Computed values

At the r2SCAN+rVV10 level, anti-litharge CuI shows an avg. Bader vol. (Cu) of 14.4 Å^3 and an avg. Bader vol. (I) of 37.8 Å^3.
At the r2SCAN level, CaZnIn5 [P4/mmm, #123] shows an avg. Bader vol. (Ca) of 14.5 Å^3, an avg. Bader vol. (Zn) of 18.1 Å^3 and an avg. Bader vol. (In) of 28.4 Å^3.
At the r2SCAN+U level, K3CdPu2O9 [Cm, #8] shows an avg. Bader vol. (K) of 18.1 Å^3, an avg. Bader vol. (Cd) of 14.0 Å^3, an avg. Bader vol. (Pu) of 13.4 Å^3 and an avg. Bader vol. (O) of 14.7 Å^3.
According to r2SCAN, YNi5Si3 [Pnma, #62] has an avg. Bader vol. (Y) of 13.7 Å^3, an avg. Bader vol. (Ni) of 12.5 Å^3 and an avg. Bader vol. (Si) of 12.9 Å^3.
According to r2SCAN, Hf3Pd [P4/mmm, #123] has an avg. Bader vol. (Hf) of 19.2 Å^3 and an avg. Bader vol. (Pd) of 22.1 Å^3.
At the r2SCAN+rVV10 level, Li2HgGa2Cl6 [P-1, #2] shows an avg. Bader vol. (Li) of 4.0 Å^3, an avg. Bader vol. (Hg) of 39.5 Å^3, an avg. Bader vol. (Ga) of 15.9 Å^3 and an avg. Bader vol. (Cl) of 33.4 Å^3.
According to r2SCAN+rVV10, CaLa2Te3 [P-3m1, #164] has an avg. Bader vol. (Ca) of 14.8 Å^3, an avg. Bader vol. (La) of 24.8 Å^3 and an avg. Bader vol. (Te) of 44.8 Å^3.
According to r2SCAN+rVV10, CsTiPo2 [C2/c] has an avg. Bader vol. (Cs) of 41.9 Å^3, an avg. Bader vol. (Ti) of 14.7 Å^3 and an avg. Bader vol. (Po) of 57.1 Å^3.
At the r2SCAN level, Sc2AgAl3 [P-6m2, #187] shows an avg. Bader vol. (Sc) of 12.1 Å^3, an avg. Bader vol. (Ag) of 27.6 Å^3 and an avg. Bader vol. (Al) of 19.6 Å^3.
At the r2SCAN level, Y2PdAl3 [P63/mmc, #194] shows an avg. Bader vol. (Y) of 16.6 Å^3, an avg. Bader vol. (Pd) of 28.3 Å^3 and an avg. Bader vol. (Al) of 18.6 Å^3.
According to r2SCAN+rVV10, YPS4 [P21/c, #14] has an avg. Bader vol. (Y) of 14.6 Å^3, an avg. Bader vol. (P) of 9.8 Å^3 and an avg. Bader vol. (S) of 29.2 Å^3.
According to r2SCAN+rVV10, Ni5Ga2Te4 [P-3m1, #164] has an avg. Bader vol. (Ni) of 12.7 Å^3, an avg. Bader vol. (Ga) of 14.5 Å^3 and an avg. Bader vol. (Te) of 25.4 Å^3.
At the r2SCAN+rVV10 level, Rb2YNpTe4 [P2/m] shows an avg. Bader vol. (Rb) of 29.8 Å^3, an avg. Bader vol. (Y) of 16.9 Å^3, an avg. Bader vol. (Np) of 24.0 Å^3 and an avg. Bader vol. (Te) of 50.5 Å^3.
At the r2SCAN level, Sr3Pd20P6 [Fm-3m, #225] shows an avg. Bader vol. (Sr) of 15.8 Å^3, an avg. Bader vol. (Pd) of 17.1 Å^3 and an avg. Bader vol. (P) of 12.8 Å^3.
According to r2SCAN+U, Li4MnTiO6 [C2, #5] has an avg. Bader vol. (Li) of 2.9 Å^3, an avg. Bader vol. (Mn) of 6.5 Å^3, an avg. Bader vol. (Ti) of 6.6 Å^3 and an avg. Bader vol. (O) of 13.0 Å^3.
According to r2SCAN+rVV10, K2LiInBr6 [P21/c] has an avg. Bader vol. (K) of 21.4 Å^3, an avg. Bader vol. (Li) of 4.0 Å^3, an avg. Bader vol. (In) of 15.1 Å^3 and an avg. Bader vol. (Br) of 38.1 Å^3.
According to r2SCAN, CeHf7O16 [P-1, #2] has an avg. Bader vol. (Ce) of 14.7 Å^3, an avg. Bader vol. (Hf) of 9.9 Å^3 and an avg. Bader vol. (O) of 12.6 Å^3.
At the r2SCAN+rVV10 level, K2BiCrSe4 [P2/m, #10] shows an avg. Bader vol. (K) of 21.5 Å^3, an avg. Bader vol. (Bi) of 23.2 Å^3, an avg. Bader vol. (Cr) of 11.8 Å^3 and an avg. Bader vol. (Se) of 34.1 Å^3.
At the r2SCAN level, CsRb2Np3O12 [R-3m, #166] shows an avg. Bader vol. (Cs) of 31.4 Å^3, an avg. Bader vol. (Rb) of 30.6 Å^3, an avg. Bader vol. (Np) of 13.4 Å^3 and an avg. Bader vol. (O) of 16.9 Å^3.
At the r2SCAN level, KThP3O10 [P212121, #19] shows an avg. Bader vol. (K) of 21.4 Å^3, an avg. Bader vol. (Th) of 17.0 Å^3, an avg. Bader vol. (P) of 2.9 Å^3 and an avg. Bader vol. (O) of 16.5 Å^3.
At the r2SCAN+rVV10 level, CsMgBr3 [P63/mmc, #194] shows an avg. Bader vol. (Cs) of 38.4 Å^3, an avg. Bader vol. (Mg) of 5.8 Å^3 and an avg. Bader vol. (Br) of 38.3 Å^3.
According to r2SCAN, KAu(IO3)4 [P1, #1] has an avg. Bader vol. (K) of 19.4 Å^3, an avg. Bader vol. (Au) of 19.2 Å^3, an avg. Bader vol. (I) of 16.8 Å^3 and an avg. Bader vol. (O) of 16.0 Å^3.
At the r2SCAN level, TiCuSn2 [P4/nmm] shows an avg. Bader vol. (Ti) of 12.4 Å^3, an avg. Bader vol. (Cu) of 14.8 Å^3 and an avg. Bader vol. (Sn) of 23.7 Å^3.
According to r2SCAN+U, BiU3O4 [P4/mmm, #123] has an avg. Bader vol. (Bi) of 38.8 Å^3, an avg. Bader vol. (U) of 19.3 Å^3 and an avg. Bader vol. (O) of 12.5 Å^3.